| Compound | Case | Method | Remark | Result |
|---|---|---|---|---|
| OH-terminated anatase TiO2(001) (4.7 terminal OH nm⁻²) | C atom (bonded to 3 H and C) of intact adsorbed EtSH, coverage 0.78 per nm² | PBEsol ΔSCF on r2SCAN+rVV10 geometries | its lab check passed, but had no case like this; the real surface's full reconstruction is left out | core-level C 1s binding energy (from the vacuum level of the adsorbate-free surface, calibrated to one measured line) 290.30 eV |
| low-cristobalite SiO2 (101) facet terminated by single silanols at 4.9/nm² | C atom (in C9H24HfN3O3; bonded to 2 H, N and C; one of 2 alike) of the adsorbed product of the step O-Hf(NEtMe)3* + O3 → O-Hf(NEtMe)2(NMeCHMe-OOOH)* (earlier: Hf(NEtMe)4 binds at O-H and loses NEtMe as HNEtMe), coverage 0.61 per nm² | r2SCAN ΔSCF on r2SCAN+rVV10 geometries | its lab check passed, but had no case like this; the product may have lower forms | core-level C 1s binding energy (from the vacuum level of the adsorbate-free surface, calibrated to one measured line) 290.75 eV |
| pristine C54 TiSi2(001) | C atom (in C4F3; bonded to 2 C, and to Si and Ti of the surface) of reacted hexafluorobutadiene (split into C4F3 (on Si and Ti) and 3 × F (on Ti)), coverage 0.64 per nm² | RPBE ΔSCF on r2SCAN+rVV10 geometries | its lab check passed, but had no case like this; the thin slab distorts; the surface is metastable, as it has a lower form; other products may be lower | core-level C 1s binding energy (from the Fermi level, calibrated to one measured line) 283.60 eV |
| surface-hydroxylated m-HfO2(-111) (2.3 OH_t and 2.3 OH_br per nm²) | C atom (bonded to 3 H and C; one of 3 alike) of intact adsorbed (2,4-dimethylpentadienyl)(ethylcyclopentadienyl)ruthenium, coverage 0.76 per nm² | r2SCAN ΔSCF on r2SCAN+rVV10 geometries | its lab check passed, but had no case like this | core-level C 1s binding energy (from the vacuum level of the adsorbate-free surface, calibrated to one measured line) 290.00 eV |
| clean Ru(0001) surface | C atom (in C12H13Ru; bonded to H, 2 C and Ru; C-C 1.42 to 1.46 Å, C-Ru 2.39 Å; one of 6 alike) of reacted (benzene)(1,3-cyclohexadiene)ruthenium (split into C12H13Ru (on Ru) and H (on Ru)), coverage 0.99 per nm² | r2SCAN ΔSCF on r2SCAN+rVV10 geometries | its lab check passed, but had no case like this; other products may be lower | core-level C 1s binding energy (from the Fermi level, calibrated to one measured line) 284.20 eV |
| bare TiN(100) | C atom (in C3H8N; bonded to 3 H and N) of the adsorbed product of the step Hf(NEtMe)4 → Hf(NEtMe)3* + NEtMe*, coverage 0.86 per nm² | RPBE ΔSCF on r2SCAN+rVV10 geometries | its lab check passed, but had no case like this; the product may have lower forms; the hole is probably overscreened in this small cell | core-level C 1s binding energy (from the Fermi level, calibrated to one measured line) 286.17 eV |
| clean RuAl(110) surface | C atom (bonded to H, 2 C and Hf) of intact adsorbed HfCp(NMe2)3, coverage 1.00 per nm² | RPBE ΔSCF on r2SCAN+rVV10 geometries | its lab check passed, but had no case like this; partly dissociated, with a bond stretched by over 18%; at best metastable, as a reacted form is lower | core-level C 1s binding energy (from the Fermi level, calibrated to one measured line) 283.55 eV |
| a-Si3N4 with 4.3 NH2/nm² and 4.3 NH/nm² | C atom (in C2H4; bonded to 2 H and C, and to N of the surface) of reacted C2H4 (inserted into a surface Si-N bond), coverage 0.86 per nm² | PBEsol ΔSCF on r2SCAN+rVV10 geometries | its lab check passed, but had no case like this; one small patch, and a learned potential made the glass; the surface is metastable, as it has a lower form; other products may be lower | core-level C 1s binding energy (from the vacuum level of the adsorbate-free surface, calibrated to one measured line) 289.03 eV |
| clean Ir(111) surface | C atom (in C2H6NSi; bonded to 3 H and N; one of 2 alike) of reacted SiH3(NMe2) (split into C2H6NSi (on Ir) and 3 × H (on Ir)), coverage 0.98 per nm² | r2SCAN ΔSCF on r2SCAN+rVV10 geometries | its lab check passed, but had no case like this; other products may be lower; the hole is probably overscreened in this small cell; a charge-transfer final state, so the main line may lie higher | core-level C 1s binding energy (from the Fermi level, calibrated to one measured line) 285.96 eV |
| Si(100)-(2×1):H,OH with one of each on every dimer and all OH along the same edge of the row | C atom (bonded to 3 H and N; one of 10 alike) of intact adsorbed Ta(NMe2)5, coverage 0.85 per nm² | HSE06 ΔSCF on r2SCAN+rVV10 geometries | its lab check passed, but had no case like this | core-level C 1s binding energy (from the vacuum level of the adsorbate-free surface, calibrated to one measured line) 289.77 eV |
| clean Cu(111) surface | C atom (in C6H18N3Ti; bonded to 3 H and N; one of 6 alike) of the adsorbed product of the step Ti(NMe2)4 → Ti(NMe2)3* + NMe2*, coverage 1.14 per nm² | RPBE ΔSCF on r2SCAN+rVV10 geometries | its lab check passed, but had no case like this; the product may have lower forms | core-level C 1s binding energy (from the Fermi level, calibrated to one measured line) 285.53 eV |
| Mo(110) surface with a 1/2 ML (2×1) oxygen overlayer in threefold sites | C atom (bonded to 2 H and 2 C; one of 2 alike) of intact adsorbed BuOH, coverage 0.89 per nm² | r2SCAN ΔSCF on r2SCAN+rVV10 geometries | its lab check passed, but had no case like this; the hole is probably overscreened in this small cell | core-level C 1s binding energy (from the Fermi level, calibrated to one measured line) 285.11 eV |
| bare cubic TaN(100), distorted | C atom (bonded to H and 2 C, and to Ta of the surface) of intact adsorbed hexafluoroacetylacetone (enol), coverage 0.65 per nm² | r2SCAN ΔSCF on r2SCAN+rVV10 geometries | its lab check passed, but had no case like this; the thin slab distorts; the surface is metastable, as it has a lower form; the slab is probably too thin, so it may be 0.4 eV off | core-level C 1s binding energy (from the Fermi level, calibrated to one measured line) 284.95 eV |
| gaseous ethanethiol (EtSH) | C atom (bonded to 2 H, C and S), isolated molecule | PBEsol ΔSCF on r2SCAN+rVV10 geometries | - | core-level C 1s binding energy (from the vacuum level, calibrated to one measured line) 291.58 eV; core-level C 1s binding-energy shift (relative to C bonded to 4 H in gaseous CH4) 0.74 eV |
| clean Rh(111) surface | C atom (bonded to 3 H and N; one of 4 alike) of intact adsorbed SiMe2(NMe2)2, coverage 1.01 per nm² | RPBE ΔSCF on r2SCAN+rVV10 geometries | its lab check passed, but had no case like this | core-level C 1s binding energy (from the Fermi level, calibrated to one measured line) 285.63 eV |
| bare α-Al2O3(0001) | C atom (bonded to 3 H and C; one of 2 alike) of intact adsorbed AlMe2(OiPr), coverage 0.73 per nm² | PBEsol ΔSCF on r2SCAN+rVV10 geometries | its lab check passed, but had no case like this; at best metastable, as a reacted form is lower | core-level C 1s binding energy (from the vacuum level of the adsorbate-free surface, calibrated to one measured line) 290.02 eV |
| clean W(110) surface | C atom (in C5O5W; bonded to O and W, and to 3 W of the surface; C-O 1.38 Å, C-W 2.25 Å, C-surface W 2.09 to 2.27 Å) of reacted W(CO)6 (split into C5O5W (on W) and CO (on W)), coverage 0.88 per nm² | RPBE ΔSCF on r2SCAN+rVV10 geometries | its lab check passed, but had no case like this; other products may be lower | core-level C 1s binding energy (from the Fermi level, calibrated to one measured line) 284.40 eV |
| gaseous thiophene | C atom (bonded to H and 2 C; one of 2 alike), isolated molecule | HSE06 ΔSCF on r2SCAN+rVV10 geometries | - | core-level C 1s binding energy (from the vacuum level, calibrated to one measured line) 290.49 eV; core-level C 1s binding-energy shift (relative to C bonded to 4 H in gaseous CH4) -0.35 eV |
| clean NiSi(010) (Pnma setting, b the shortest axis) | C atom (in C4H10AlO; bonded to 3 H and C; one of 2 alike) of reacted AlMe2(OiPr) (split into C4H10AlO (on Ni and Si) and CH3 (on Si)), coverage 0.44 per nm² | PBEsol ΔSCF on r2SCAN+rVV10 geometries | its lab check passed, but had no case like this; the thin slab distorts; the surface is metastable, as it has a lower form; other products may be lower | core-level C 1s binding energy (from the Fermi level, calibrated to one measured line) 284.93 eV |
| gaseous butanal | C atom (bonded to 2 H and 2 C; C-C 1.50 to 1.52 Å), isolated molecule | RPBE ΔSCF on r2SCAN+rVV10 geometries | - | core-level C 1s binding energy (from the vacuum level, calibrated to one measured line) 291.07 eV; core-level C 1s binding-energy shift (relative to C bonded to 4 H in gaseous CH4) 0.23 eV |
| amorphous InGaZnO4 with a surface OH density of 6.9 nm⁻² | C atom (in C6H18N3Ti; bonded to 3 H and N; one of 6 alike) of the adsorbed product of the step O-H* + Ti(NMe2)4 → O-Ti(NMe2)3* + HNMe2, coverage 0.86 per nm² | r2SCAN ΔSCF on r2SCAN+rVV10 geometries | its lab check passed, but had no case like this; one small patch, and a learned potential made the glass; the surface is metastable, as it has a lower form; the product may have lower forms | core-level C 1s binding energy (from the vacuum level of the adsorbate-free surface, calibrated to one measured line) 290.22 eV |
| clean Co(0001) surface | C atom (in C2H6Si; bonded to 3 H and Si; one of 2 alike) of reacted SiMe3Cl (split into C2H6Si (on Co), CH3 (on Co) and Cl (on Co)), coverage 1.19 per nm² | RPBE ΔSCF on r2SCAN+rVV10 geometries | its lab check passed, but had no case like this; other products may be lower | core-level C 1s binding energy (from the Fermi level, calibrated to one measured line) 283.77 eV |
| gaseous triisopropoxooxovanadium (VO(OiPr)3) | C atom (bonded to H, O and 2 C; one of 3 alike), isolated molecule | PBEsol ΔSCF on r2SCAN+rVV10 geometries | its lab check passed, but lacked some of these elements | core-level C 1s binding energy (from the vacuum level, calibrated to one measured line) 291.98 eV; core-level C 1s binding-energy shift (relative to C bonded to 4 H in gaseous CH4) 1.14 eV |
| gaseous bis(benzene)molybdenum (Mo(C6H6)2) | C atom (bonded to H, 2 C and Mo; one of 12 alike), isolated molecule | RPBE ΔSCF on r2SCAN+rVV10 geometries | its lab check passed, but lacked some of these elements | core-level C 1s binding energy (from the vacuum level, calibrated to one measured line) 289.88 eV; core-level C 1s binding-energy shift (relative to C bonded to 4 H in gaseous CH4) -0.96 eV |